Computed values

We ran r²SCAN on Al4N3Sc6 (space group P4/mmm, no. 123) (remark: the magnetic order is undecided) and found that its largest atomic moment is 0.24 μB, its magnetisation is 0.03 T and its size of the spin polarisation at Fermi level is 5 %.

We ran r²SCAN on a (111) slab of Cu4MgSc (space group F-43m, no. 216) and found that its surface energy is 1.62 J/m2.

When B4GeO7 (space group Pmn21, no. 31) is calculated with HSE, the formation energy is -2.24 eV/atom.

We ran r²SCAN on RhSiTi (space group Pnma, no. 62) and found that its bulk modulus is 202 GPa.

When CsTa3Te3 (space group P63/m, no. 176) is calculated with r2SCAN+rVV10, the largest atomic moment is 0.38 μB, the magnetisation is 0.00 T, the size of the spin polarisation at Fermi level is 0.00 % and the lead of parallel spins over the best other order is -26 meV per magnetic atom.

When In9Mg (space group R-3m, no. 166) is calculated with r2SCAN+rVV10, the bulk modulus is 46 GPa.

We ran r²SCAN on B4Rh2V3 (space group Immm, no. 71) and found that its net magnetic moment is 0.00 μB/atom.

When H2NaO4Sb (space group C2/m, no. 12) is calculated with r2SCAN+rVV10, the density is 3.99 g/cm³, the energy above competing phases is 27 meV/atom and the cohesive energy is 4.02 eV/atom.

When O9Ru2Sr2 (space group P-1, no. 2) is calculated with r²SCAN, the mean surface energy of the equilibrium shape is 0.24 J/m², the share of the equilibrium shape on its main form of face is 61 %, the flatness of the equilibrium shape is 3.48, the elongation of the equilibrium shape is 1.05, the sphericity of the equilibrium shape is 0.71 and the formation energy of a 5 nm particle is -1.583 eV per atom.

We ran r2SCAN+rVV10 on OS3Si (space group R-3, no. 148) and found that its bulk modulus is 15 GPa.

When GeO5Sr3 (space group R3m, no. 160) is calculated with HSE, the computed least direct gap is 5.23 eV.

When AuIn17S36Sb6 (space group Pm, no. 6) is calculated with HSEsol, the formation energy is -0.53 eV/atom.